Calculations on K2SnF6 (space group P-3m1) with r2SCAN shifted to the HSE06 gap yield a refractive index at 589 nm (across c) of 1.45 and a refractive index at 589 nm (along c) of 1.43.

Calculations on Al3B4O12Pb (space group R32) with r2SCAN yield a plasma frequency of 1.16 eV, a rms Fermi velocity of 2.03 ×10⁵ m/s, a resistivity times mean free path of 85.7 ×10⁻¹⁶ Ω m², a lowest plasma frequency of 1.11 eV, a highest plasma frequency of 1.18 eV and a resistivity times mean free path along best axis of 83.6 ×10⁻¹⁶ Ω m².

With r2SCAN+rVV10, we obtain for Cl2H12N4Pt (space group I4/mmm) a calculated least direct gap of 3.21 eV and a calculated band gap with spin-orbit coupling of 3.02 eV.

Calculations on Au9Ca3In2 (space group Immm) with r2SCAN yield a permittivity at 633 nm (ε1) of -14 and a permittivity at 633 nm (ε2) of 13.